{"compound": "BiPd", "space_group": "P6_3/mmc", "system": "(10-10) surface plane, 14.7-Å-thick slab", "method": "PET-MAD-S 1.6 (machine-learned potential)", "surface formation energy [J m-2]": 0.7}
{"compound": "V2WC3", "space_group": "P-62c", "system": "(10-10) surface plane, 12.8-Å-thick slab", "method": "DFT (PBE)", "remark": "doubtful: it includes the strain energy of another functional's geometry", "surface formation energy [J m-2]": 2.9}
{"compound": "NiAl2", "space_group": "Immm", "system": "(001) surface plane, 4.0-Å-thick slab", "method": "DFT (PBE)", "surface formation energy [J m-2]": 1.5}
{"compound": "bcc molybdenum", "system": "(001) surface plane, 4.7-Å-thick slab", "method": "WC", "remark": "doubtful: it includes the strain energy of another functional's geometry", "surface formation energy [J m-2]": 3.8, "measured": "Mo (Im-3m): mean surface energy = 1.96 J/m² (solid-vapor, at the melting point)"}
{"compound": "anatase HfO2", "space_group": "I41/amd", "system": "(001) surface, 5.2 Å film", "method": "DFT (PBE)", "remark": "doubtful: it includes the strain energy of another functional's geometry", "surface formation energy [J m-2]": 1.2}
{"compound": "zinc-blende mercury(II) selenide", "system": "(110) surface plane, 11.1-Å-thick slab", "method": "PET-OMat-S+D3(BJ) (machine-learned potential)", "surface formation energy [J m-2]": 0.3}
{"compound": "Si2CGe", "space_group": "Pmn2_1", "system": "(100) surface plane, 8.4-Å-thick slab", "method": "DFT-LDA", "surface formation energy [J m-2]": 1.3}
{"compound": "Ga2AlP2As", "space_group": "P3m1", "system": "(11-20) surface, 5.9 Å film", "method": "SevenNet-0 (machine-learned potential)", "surface formation energy [J m-2]": 0.7}
{"compound": "TiGeSi", "space_group": "C2/c", "system": "(001) surface, 8.7 Å film", "method": "DFT-LDA", "surface formation energy [J m-2]": 2.1}
{"compound": "NaFeAs (sodium iron arsenide)", "space_group": "P4/nmm", "system": "(100) surface plane, 3.9-Å-thick slab", "method": "DFT-LDA", "remark": "doubtful", "surface formation energy [J m-2]": 1.3}
{"compound": "HfTiNbN3", "space_group": "I4mm", "system": "(110) surface plane, 8.7-Å-thick slab", "method": "MACE-MPA-0 (machine-learned potential)", "surface formation energy [J m-2]": 1.2}
{"compound": "Ga2AlAs3", "space_group": "Imm2", "system": "(010) surface plane, 6.1-Å-thick slab", "method": "revTPSS", "remark": "doubtful: it includes the strain energy of another functional's geometry", "surface formation energy [J m-2]": 0.6}
{"compound": "CoNiGeSi", "space_group": "P2_1/m", "system": "(001) surface plane, 17.6-Å-thick slab", "method": "PET-OMat-S (machine-learned potential)", "surface formation energy [J m-2]": 1.4}
{"compound": "rock-salt CaO", "space_group": "Fm-3m", "system": "(110) surface, 13.3 Å film", "method": "MACE-MPA-0+D3(BJ) (machine-learned potential)", "surface formation energy [J m-2]": 1.9, "measured": "CaO (Fm-3m): mean surface energy = 1.31 J/m² (heat of solution)"}
{"compound": "NbAs2 (niobium diarsenide)", "space_group": "I4/mmm", "system": "(110) surface plane, 9.6-Å-thick slab", "method": "DFT (PBEsol)", "surface formation energy [J m-2]": 0.9}
{"compound": "CuPt-ordered InP0.5As0.5", "system": "(11-20) surface plane, 8.5-Å-thick slab", "method": "DFT-LDA", "remark": "doubtful: it includes the strain energy of another functional's geometry", "surface formation energy [J m-2]": 0.7}
{"compound": "Zr2TaC3", "space_group": "P-3m1", "system": "(10-10) surface plane, 5.6-Å-thick slab", "method": "DFT-LDA", "remark": "doubtful: it includes the strain energy of another functional's geometry", "surface formation energy [J m-2]": 3.6}
{"compound": "stage-1 LiC6", "system": "(10-10) surface plane, 11.2-Å-thick slab", "method": "DFT (PBE)", "remark": "doubtful: it includes the strain energy of another functional's geometry", "surface formation energy [J m-2]": 3.8}
{"compound": "rock-salt CdTe", "space_group": "Fm-3m", "system": "(110) surface, 8.6 Å film", "method": "DFT (PBE)", "surface formation energy [J m-2]": 0.2}
{"compound": "Ca2N (calcium subnitride)", "space_group": "R-3m", "system": "(11-20) surface plane, 5.3-Å-thick slab", "method": "DFT (PBE)", "surface formation energy [J m-2]": 1.1}
{"compound": "In4GaAlN6", "space_group": "Cm", "system": "(010) surface plane, 5.1-Å-thick slab", "method": "DFT (PBEsol)", "surface formation energy [J m-2]": 1.7}
{"compound": "TaWN2", "space_group": "P3m1", "system": "(11-20) surface plane, 6.1-Å-thick slab", "method": "DFT (PBE)", "surface formation energy [J m-2]": 1.1}
{"compound": "MoGe2 (molybdenum digermanide)", "space_group": "Pnma", "system": "(001) surface plane, 8.5-Å-thick slab", "method": "DFT (PBE)", "remark": "doubtful: it includes the strain energy of another functional's geometry", "surface formation energy [J m-2]": 2.2}
{"compound": "W2Mo", "space_group": "I4/mmm", "system": "(001) surface plane, 14.2-Å-thick slab", "method": "EAM (force field)", "surface formation energy [J m-2]": 3.2}
{"compound": "Rh3Al", "space_group": "P6_3/mmc", "system": "(0001) surface plane, 6.5-Å-thick slab", "method": "r2SCAN meta-GGA", "surface formation energy [J m-2]": 2.0}
{"compound": "Ge2BiSbTe5", "space_group": "Cm", "system": "(010) surface, 9.2 Å film", "method": "PET-OMat-S (machine-learned potential)", "surface formation energy [J m-2]": 0.1}
{"compound": "InAlAsP", "space_group": "P3m1", "system": "(11-20) surface, 6.2 Å film", "method": "DFT (PBEsol)", "remark": "doubtful: it includes the strain energy of another functional's geometry", "surface formation energy [J m-2]": 0.7}
{"compound": "InAl2P3", "space_group": "I-4m2", "system": "(100) surface plane, 7.9-Å-thick slab", "method": "PET-OMat-S+D3(BJ) (machine-learned potential)", "surface formation energy [J m-2]": 1.0}
{"compound": "rock-salt gadolinium monoantimonide", "system": "(001) surface plane, 12.2-Å-thick slab", "method": "DFT-LDA", "surface formation energy [J m-2]": 0.7}
{"compound": "φ-AgIn2", "space_group": "I4/mcm", "system": "(101) surface, 8.9 Å film", "method": "PW91", "remark": "doubtful: it includes the strain energy of another functional's geometry", "surface formation energy [J m-2]": 0.5}
{"compound": "alpha-gallium sesquioxide", "system": "(0001) surface plane, 11.2-Å-thick slab", "method": "DFT-LDA", "remark": "doubtful: it includes the strain energy of another functional's geometry", "surface formation energy [J m-2]": 1.3}
{"compound": "ordered Mg0.5Zn0.5O", "space_group": "Cmmm", "system": "(010) surface plane, 11.6-Å-thick slab", "method": "DFT-LDA", "surface formation energy [J m-2]": 3.5}